gas-phase reaction CoI2 → Co + I2; PBE0-D3(BJ) (remark: not checked against measurements; spin-orbit coupling is treated only roughly); reaction enthalpy at 298 K: 389.4 kJ mol⁻¹; ΔS_rxn (298 K, 1 bar): 118 J/(mol K)